According to r2SCAN+SOC, ordered ZrHfSi0.25Ge0.75 (space group I4mm) (on the lattice of Zr4Ti4SiGe3) has a density of states within about 0.4 eV of the Fermi energy of 0.586 states/eV per atom. According to WC, A15 V3Au (space group Pm-3n) has a density of states within about 0.4 eV of the Fermi energy of 1.450 states/eV per atom. According to HSE12s, ZrNbGa (space group I4/mmm) has a density of states within about 0.4 eV of the Fermi energy of 0.668 states/eV per atom. According to LAK, ordered FeSn0.5Si1.5 (space group I4mm) has a density of states within about 0.4 eV of the Fermi energy of 0.410 states/eV per atom, a near-E_F spin polarization of -24.88 % and a largest local magnetic moment (spin contribution) of 1.385 μ_B. At the LDA (VWN) level, Pd4Sn (space group P2/m) shows a density of states within about 0.4 eV of the Fermi energy of 0.554 states/eV per atom. At the DFT (LDA) level, CSi3 (space group Pmmn) shows a density of states within about 0.4 eV of the Fermi energy of 0.122 states/eV per atom and a highest Γ-point phonon frequency of the simulation cell of 795.7 cm⁻¹. At the DFT (LDA) level, GaAlIn2As4 (space group P2/m) shows a density of states within about 0.4 eV of the Fermi energy of 0.403 states/eV per atom. At the SOGGA level, Cu2HgPbTe4 (space group I-42m) shows a density of states within about 0.4 eV of the Fermi energy of 0.346 states/eV per atom. According to DFT (LDA), Co2Al3Si (space group Pn-3m) has a density of states within about 0.4 eV of the Fermi energy of 0.606 states/eV per atom and an E_mix (ref. CoSi2 and CoAl2, both Fm-3m) of -11.59 meV per atom. At the r2SCAN+D3(BJ) level, ordered TiMoS2.5Te1.5 (space group P3m1) (+2.25% uniaxial strain along [1-100], other dimensions held) shows a density of states within about 0.4 eV of the Fermi energy of 0.377 states/eV per atom, an energy difference ΔE with respect to the unstrained lattice of 3.742 meV per atom and an axial stress under uniaxial loading (tensile positive) of 2.743 GPa. According to hybrid DFT (HSE06), LuWO4 (space group P2/c) (at 20 GPa) (remark: doubtful: the run may have ended in a false, metastable or unconverged electronic or spin state) has a density of states within about 0.4 eV of the Fermi energy of 0.221 states/eV per atom. At the AM05 level, Ge13C (space group I-4m2) (-2% biaxial strain in the (001) plane) shows a density of states within about 0.4 eV of the Fermi energy of 0.079 states/eV per atom. According to DFT (LDA), Zr2Au (space group C2/m) has a density of states within about 0.4 eV of the Fermi energy of 0.705 states/eV per atom. According to r2SCAN+rVV10, Ti4NbS5Se5 (space group P3m1) has a density of states within about 0.4 eV of the Fermi energy of 0.351 states/eV per atom. According to revTPSS, La2W4SiGe3C2 (space group I4mm) (+1.6% uniaxial strain along [110], other dimensions held) has a density of states within about 0.4 eV of the Fermi energy of 0.454 states/eV per atom. At the DFT (PBEsol) level, TaMo5 (space group P2/m) shows a density of states within about 0.4 eV of the Fermi energy of 0.531 states/eV per atom and a highest Γ-point phonon frequency of the simulation cell of 271.1 cm⁻¹.